DFT-r2SCAN gives Si3N4 (P6_3/m) (20 GPa, relaxed from P63/m) (remark: doubtful: it includes the strain energy of another functional's geometry) an enthalpy difference with respect to the I-43d structure of -0.310 meV/atom.